First-principles data

Crystal & System & Theory & Remark & Infrared intensity (per cell, field normal to the surface) [km/mol] \\
\hline
hydroxylated α-cristobalite SiO$_{2}$(101) (single silanols, 4.9 OH/nm²) & band of the O-H stretch of hydrogen-bonded OH bonded to Si (one mode per cell) at the reacting site after the step O-H* + Ir(EtCp)(cod) → O-Ir(cod)* + EtCpH (cod = 1,5-cyclooctadiene), slab model with a cell area of 1.6 nm² & DFT-PBEsol & not checked against measurements; another conformer than in r2SCAN+rVV10; the product may have lower forms & 43 \\
(0001)-oriented β-Si$_{3}$N$_{4}$ with 6.0 NH$_{2}$ and 6.0 NH surface species per nm² & band of the antisymmetric N-H stretch of weakly hydrogen-bonded NH2 bonded to Hf and Si (the higher in wavenumber of 2 such; one mode per cell) at the reacting site before the step N-HfCl(NH2)2* + NH3 → N-Hf(NH2)3* + HCl (earlier: HfCl4 binds at N-H and loses Cl as HCl, then NH3 replaces the grafted group's Cl with NH2, releasing HCl (twice)), slab model with a cell area of 1.5 nm² & rev-vdW-DF2 & not checked against measurements & 6.0 \\
hydroxylated α-Al$_{2}$O$_{3}$(0001) slab bearing 15.3 bridging OH per square nanometer of surface & band of the O-H stretch of hydrogen-bonded OH bonded to two Al (the lower in wavenumber of 2 such; one mode per cell) at the reacting site after the step O-SiMe3* + AlMe3 → O-AlMe2* + SiMe4 (earlier: SiMe3(NMe2) binds at O-H and loses NMe2 as HNMe2), slab model with a cell area of 1.4 nm² & rev-vdW-DF2 & not checked against measurements; the product may have lower forms & 230 \\
bare Mo(110) & band of the symmetric Si-F stretch of F bonded to Mo and Si (one mode per cell) at the reacting site before the step F* + SiF3* → SiF4 (earlier: SiF4 dissociates at its bond to F), 1.1 nm² cell & r2SCAN+rVV10 & not checked against measurements & 17 \\
hydroxylated ($\bar{1}$11) face of monoclinic-phase ZrO$_{2}$ with bridge-bonded OH at an areal density of 4.5 nm⁻² & band of the rock of CH3 bonded to Si (the higher in wavenumber of 2 such; 3 modes per cell) at the reacting site after the step O-H* + SiMe3(NMe2) → O-SiMe3* + HNMe2, slab model with a cell area of 1.3 nm² & DFT-PBEsol & not checked against measurements; the product may have lower forms & 2.1 \\
amorphous InGaZnO4 with 6.9 OH per nm² & band of the rock of CH3 bonded to C (mixed with the C-C stretch of CH3 bonded to C; the 3rd highest in wavenumber of 4 such; 2 modes per cell) at the reacting site before the step O-AlMe(OiPr)* + H2O → O-Al(OH)(OiPr)* + CH4 (earlier: AlMe2(OiPr) monomer binds at O-H and loses Me as CH4), 1.2 nm² cell & r2SCAN+rVV10 & not checked against measurements; one small patch, and a learned potential made the glass & 1.1 \\
Ir(111) with no preadsorbed species & band of the bend of CH bonded to two C and Ir (mixed with the bend of CH bonded to two C and Pt; C-C stretch of CH bonded to two C and Pt; the highest in wavenumber of 6 such; one mode per cell) at the reacting site after the step Pt(MeCp)Me3 → Pt(MeCp)Me2* + Me*, slab model with a cell area of 1.0 nm² & rev-vdW-DF2 & not checked against measurements; other bonds also changed, which the equation doesn't show; the product may have lower forms & 1.1 \\
hydroxylated m-HfO$_{2}$($\bar{1}$11) with 2.3 terminal and 2.3 bridging OH groups per nm² & band of the symmetric C-H stretch of CH2 bonded to C and Si (one mode per cell) at the reacting site after the step O-H* + Si(nPr)Cl3 → O-Si(nPr)Cl2* + HCl, slab model with a cell area of 1.3 nm² & rev-vdW-DF2 & not checked against measurements; the product may have lower forms & 0.0 \\
H-passivated Si(100)-2×1 surface made up of H–Si–Si–H dimers & band of the umbrella of CH3 bonded to O (mixed with the antisymmetric deformation of CH3 bonded to O; 3 modes per cell) at the reacting site after the step Si-H* + Si(nPr)(OMe)3 → Si-Si(nPr)(OMe)2* + MeOH, slab model with a cell area of 1.2 nm² & rev-vdW-DF2 & not checked against measurements; the product may have lower forms & 1.0 \\
(0001)-oriented SiC (4H polytype) with one OH bonded to each uppermost silicon atom & band of the O-H stretch of weakly hydrogen-bonded OH bonded to Si (6 modes per cell) at the reacting site after the step O-H* + MoO2Cl2 → O-MoO2Cl* + HCl, slab model with a cell area of 1.0 nm² & DFT-PBEsol & not checked against measurements; an idealized termination; the product may have lower forms & 140 \\
W(110) with no preadsorbed species & band of the bend of CH bonded to two C and W (mixed with the C-N stretch of NH bonded to C and two W; the 2nd highest in wavenumber of 7 such; 2 modes per cell) at the reacting site after the step aniline → NHPh* + H* (aniline dissociates at a bond to H), slab model with a cell area of 1.1 nm² & r2SCAN+rVV10 & not checked against measurements; the product may have lower forms & 0.2 \\
Ru(0001), with a quarter layer of O in hcp hollows (2×2) & band of the C-C stretch of CH3 bonded to C (2 modes per cell) at the reacting site after the step ZnEt2 → ZnEt* + Et*, 1.0 nm² cell & r2SCAN+rVV10 & not checked against measurements; the product may have lower forms & 0.4 \\
AlN(10$\bar{1}$0) passivated with one OH group on every outermost Al and one H atom on every outermost N & band of the N-H stretch of weakly hydrogen-bonded NH bonded to three Al (the higher in wavenumber of 2 such; one mode per cell) at the reacting site after the step O-H* + MoO2Cl2 → O-MoO2Cl* + HCl, slab model with a cell area of 0.9 nm² & rev-vdW-DF2 & not checked against measurements; the product may have lower forms & 37 \\